{"compound": "Ba8Mg2Au", "space_group": "C2/m", "method": "r2SCAN", "zz component of the Mg electric-field-gradient tensor in its principal axis system [×10²¹ V/m²]": 0.24, "Mg-site field-gradient asymmetry parameter": 0.79, "magnitude of C_Q(Mg) [MHz]": 1.13, "highest ν_NQR(Mg) [MHz]": 0.310, "zz component of the Au electric-field-gradient tensor in its principal axis system [×10²¹ V/m²]": -12.8, "Au-site field-gradient asymmetry parameter": 0.42}
{"compound": "Hf4Rh5Ir", "space_group": "C2/m", "method": "r2SCAN", "zz component of the Ir electric-field-gradient tensor in its principal axis system [×10²¹ V/m²]": -21.9, "Ir-site field-gradient asymmetry parameter": 0.97, "magnitude of C_Q(Ir) [MHz]": 433, "highest ν_NQR(Ir) [MHz]": 248}
{"compound": "yttrium platinum germanide YPt4Ge12", "space_group": "Im-3, No. 204", "method": "r2SCAN", "zz component of the Pt electric-field-gradient tensor in its principal axis system [×10²¹ V/m²]": 9.40, "Pt-site field-gradient asymmetry parameter": 0.00}
{"compound": "intermetallic SrYPt2Ga2", "space_group": "P-3m1, No. 164", "method": "r2SCAN", "zz component of the Pt electric-field-gradient tensor in its principal axis system [×10²¹ V/m²]": 29.9, "Pt-site field-gradient asymmetry parameter": 0.00}
{"compound": "intermetallic Sr6RhPt2", "space_group": "P-31m, No. 162", "method": "r2SCAN", "zz component of the Pt electric-field-gradient tensor in its principal axis system [×10²¹ V/m²]": -0.81, "Pt-site field-gradient asymmetry parameter": 0.00}
{"compound": "intermetallic Pd5AuZn6", "space_group": "Cmmm, No. 65", "method": "r2SCAN", "zz component of the Au electric-field-gradient tensor in its principal axis system [×10²¹ V/m²]": 15.2, "Au-site field-gradient asymmetry parameter": 0.01, "magnitude of C_Q(Au) [MHz]": 201, "highest ν_NQR(Au) [MHz]": 101}
{"compound": "yttrium bismuth mercury oxide YBiHgO4", "space_group": "C2/m, No. 12", "method": "r2SCAN", "zz component of the Hg electric-field-gradient tensor in its principal axis system [×10²¹ V/m²]": -67.1, "Hg-site field-gradient asymmetry parameter": 0.10, "magnitude of C_Q(Hg) [MHz]": 628, "highest ν_NQR(Hg) [MHz]": 314}
{"compound": "Ra2EuBiO6", "space_group": "C2/m", "method": "r2SCAN", "zz component of the Ra electric-field-gradient tensor in its principal axis system [×10²¹ V/m²]": -1.58, "Ra-site field-gradient asymmetry parameter": 0.56, "zz component of the Bi electric-field-gradient tensor in its principal axis system [×10²¹ V/m²]": -0.48, "Bi-site field-gradient asymmetry parameter": 0.27, "magnitude of C_Q(Bi) [MHz]": 4.89, "highest ν_NQR(Bi) [MHz]": 0.811}
{"compound": "intermetallic ScMgPt2", "space_group": "P4/mmm, No. 123", "method": "r2SCAN", "zz component of the Pt electric-field-gradient tensor in its principal axis system [×10²¹ V/m²]": -14.0, "Pt-site field-gradient asymmetry parameter": 0.00}
{"compound": "intermetallic Fe3RhPt2", "space_group": "P4/mmm, No. 123", "method": "r2SCAN", "zz component of the Pt electric-field-gradient tensor in its principal axis system [×10²¹ V/m²]": 4.38, "Pt-site field-gradient asymmetry parameter": 0.00}
{"compound": "Rh2IrTe6", "space_group": "C2/m", "method": "r2SCAN", "zz component of the Ir electric-field-gradient tensor in its principal axis system [×10²¹ V/m²]": 8.73, "Ir-site field-gradient asymmetry parameter": 0.35, "magnitude of C_Q(Ir) [MHz]": 172, "highest ν_NQR(Ir) [MHz]": 87.9}
{"compound": "intermetallic La2PdPtAu", "space_group": "P21/m, No. 11", "method": "r2SCAN", "zz component of the Pt electric-field-gradient tensor in its principal axis system [×10²¹ V/m²]": 33.8, "Pt-site field-gradient asymmetry parameter": 0.63}
{"compound": "intermetallic La4Fe", "space_group": "Fdd2, No. 43", "method": "r2SCAN", "zz component of the Fe electric-field-gradient tensor in its principal axis system [×10²¹ V/m²]": -10.4, "Fe-site field-gradient asymmetry parameter": 0.48}
{"compound": "praseodymium gold silicide PrAu2Si2", "space_group": "I4/mmm, No. 139", "method": "r2SCAN", "zz component of the Au electric-field-gradient tensor in its principal axis system [×10²¹ V/m²]": -11.9, "Au-site field-gradient asymmetry parameter": 0.00, "magnitude of C_Q(Au) [MHz]": 157, "highest ν_NQR(Au) [MHz]": 78.5, "zz component of the Si electric-field-gradient tensor in its principal axis system [×10²¹ V/m²]": 0.61}
{"compound": "RbIrH2Cl8", "space_group": "P-1, No. 2", "method": "r2SCAN+rVV10", "zz component of the Ir electric-field-gradient tensor in its principal axis system [×10²¹ V/m²]": 22.5, "Ir-site field-gradient asymmetry parameter": 0.25}
{"compound": "La3Ir2Pd2Ge4", "space_group": "Immm", "method": "r2SCAN", "zz component of the Ir electric-field-gradient tensor in its principal axis system [×10²¹ V/m²]": -1.96, "Ir-site field-gradient asymmetry parameter": 0.28, "magnitude of C_Q(Ir) [MHz]": 38.6, "highest ν_NQR(Ir) [MHz]": 19.6}
{"compound": "sodium platinum iridium sulfide Na2PtIr2S6", "space_group": "C2/m, No. 12", "method": "r2SCAN", "zz component of the Ir electric-field-gradient tensor in its principal axis system [×10²¹ V/m²]": 11.0, "Ir-site field-gradient asymmetry parameter": 0.20}
{"compound": "Ba3Sr2Ga2", "space_group": "C2/m", "method": "r2SCAN", "zz component of the Sr electric-field-gradient tensor in its principal axis system [×10²¹ V/m²]": 3.14, "Sr-site field-gradient asymmetry parameter": 0.14, "magnitude of C_Q(Sr) [MHz]": 23.2, "highest ν_NQR(Sr) [MHz]": 3.86, "zz component of the Ga electric-field-gradient tensor in its principal axis system [×10²¹ V/m²]": 7.20, "Ga-site field-gradient asymmetry parameter": 0.66}
{"compound": "HfNiIr2", "space_group": "P4/mmm", "method": "r2SCAN", "zz component of the Ir electric-field-gradient tensor in its principal axis system [×10²¹ V/m²]": 12.9, "Ir-site field-gradient asymmetry parameter": 0.15, "magnitude of C_Q(Ir) [MHz]": 254, "highest ν_NQR(Ir) [MHz]": 127}
{"compound": "LaYAu2Si2", "space_group": "P-3m1", "method": "r2SCAN", "zz component of the Au electric-field-gradient tensor in its principal axis system [×10²¹ V/m²]": 43.0, "Au-site field-gradient asymmetry parameter": 0.00, "magnitude of C_Q(Au) [MHz]": 569, "highest ν_NQR(Au) [MHz]": 284}
{"compound": "intermetallic Ni2PtCu", "space_group": "I-4m2, No. 119", "method": "r2SCAN", "zz component of the Pt electric-field-gradient tensor in its principal axis system [×10²¹ V/m²]": 0.79, "Pt-site field-gradient asymmetry parameter": 0.00}
{"compound": "intermetallic CaAuIn", "space_group": "P-6m2, No. 187", "method": "r2SCAN", "zz component of the Au electric-field-gradient tensor in its principal axis system [×10²¹ V/m²]": 35.5, "Au-site field-gradient asymmetry parameter": 0.00}
{"compound": "potassium dysprosium osmium oxide K3DyOs2O9", "space_group": "P-3m1, No. 164", "method": "r2SCAN", "zz component of the Os electric-field-gradient tensor in its principal axis system [×10²¹ V/m²]": -1.30, "Os-site field-gradient asymmetry parameter": 0.00, "magnitude of C_Q(Os) [MHz]": 27.1, "highest ν_NQR(Os) [MHz]": 13.6}
{"compound": "Ho5Ga3", "space_group": "P63/mcm", "method": "r2SCAN", "zz component of the Ga electric-field-gradient tensor in its principal axis system [×10²¹ V/m²]": 6.77, "Ga-site field-gradient asymmetry parameter": 0.18, "magnitude of C_Q(Ga) [MHz]": 28.0, "highest ν_NQR(Ga) [MHz]": 14.1}
{"compound": "AuIn2S3Cl", "space_group": "R-3m, No. 166", "method": "r2SCAN", "zz component of the Au electric-field-gradient tensor in its principal axis system [×10²¹ V/m²]": 40.7, "Au-site field-gradient asymmetry parameter": 0.00, "magnitude of C_Q(Au) [MHz]": 539, "highest ν_NQR(Au) [MHz]": 269}
{"compound": "intermetallic Sr6AgGa", "space_group": "I4/mmm, No. 139", "method": "r2SCAN", "zz component of the Ag electric-field-gradient tensor in its principal axis system [×10²¹ V/m²]": 3.95, "Ag-site field-gradient asymmetry parameter": 0.00, "zz component of the Ga electric-field-gradient tensor in its principal axis system [×10²¹ V/m²]": 0.75, "Ga-site field-gradient asymmetry parameter": 0.00, "magnitude of C_Q(Ga) [MHz]": 3.09, "highest ν_NQR(Ga) [MHz]": 1.55}
{"compound": "rubidium osmium fluoride Rb6OsF12", "space_group": "R-3, No. 148", "method": "r2SCAN", "zz component of the Os electric-field-gradient tensor in its principal axis system [×10²¹ V/m²]": 1.47, "Os-site field-gradient asymmetry parameter": 0.00}
{"compound": "potassium iron iridium phosphide KFeIrP2", "space_group": "I-4m2, No. 119", "method": "r2SCAN", "zz component of the Ir electric-field-gradient tensor in its principal axis system [×10²¹ V/m²]": 18.6, "Ir-site field-gradient asymmetry parameter": 0.02, "magnitude of C_Q(Ir) [MHz]": 366, "highest ν_NQR(Ir) [MHz]": 183}
{"compound": "francium gold thorium telluride FrAuThTe3", "space_group": "Cmcm, No. 63", "method": "r2SCAN+rVV10", "zz component of the Au electric-field-gradient tensor in its principal axis system [×10²¹ V/m²]": -3.60, "Au-site field-gradient asymmetry parameter": 0.01, "magnitude of C_Q(Au) [MHz]": 47.6, "highest ν_NQR(Au) [MHz]": 23.8}
{"compound": "HgV2Te4", "space_group": "C2/m", "method": "r2SCAN+rVV10", "zz component of the Hg electric-field-gradient tensor in its principal axis system [×10²¹ V/m²]": 17.5, "Hg-site field-gradient asymmetry parameter": 0.52, "magnitude of C_Q(Hg) [MHz]": 164, "highest ν_NQR(Hg) [MHz]": 85.4}
{"compound": "Rb5RuO4", "space_group": "P4/nmm", "method": "r2SCAN+rVV10", "zz component of the Ru electric-field-gradient tensor in its principal axis system [×10²¹ V/m²]": 4.64, "Ru-site field-gradient asymmetry parameter": 0.00, "magnitude of C_Q(Ru) [MHz]": 51.6, "highest ν_NQR(Ru) [MHz]": 15.5, "zz component of the O electric-field-gradient tensor in its principal axis system [×10²¹ V/m²]": -1.89, "O-site field-gradient asymmetry parameter": 0.86}
{"compound": "intermetallic CaMgIrSn", "space_group": "Cmc21, No. 36", "method": "r2SCAN", "zz component of the Ir electric-field-gradient tensor in its principal axis system [×10²¹ V/m²]": 22.6, "Ir-site field-gradient asymmetry parameter": 0.02, "magnitude of C_Q(Ir) [MHz]": 446, "highest ν_NQR(Ir) [MHz]": 223}